compound, system, theory, remark, result
CHCHO_ads on iridium (100), -, rev-vdW-DF2, this method missed its lab check, "formation energy relative to CH₄(g), H₂O(g) and H₂(g) 1.52 eV"
"Al(C₂H₅)₃Cl adsorbed on the Al/Cu-terminated (001) surface of η2-CuAl, indexed with b < c < a", -, r2SCAN+rVV10//rev-vdW-DF2, the same calculation in rev-vdW-DF2 missed its lab check, "formation energy referenced to solid Al and gas-phase CH₄, HCl and H₂ 1.53 eV"
interstitial O near the interface of amorphous ZrO2 on amorphous Al2O3, "0.9 Å into the amorphous Al2O3 from interface 1, bonded to 2 Al + 1 Zr at charge +2, bonded to 3 Al at charge -2, Fermi level at the VBM of amorphous ZrO2, against O2 molecules", HISS, one site in one model; its depth differs with its charge; not checked against measurements, formation energy for a defect charge of -1 3.93 eV
Ru(CH₂C(CH)CH₂)(CO)₃(ads) on RuAl(110) (Al/Ru termination), -, rev-vdW-DF2, this method missed its lab check; a ligand is bound by another atom than usual, "formation energy referenced to solid Ru and gas-phase CH₄, H₂O and H₂ 6.35 eV"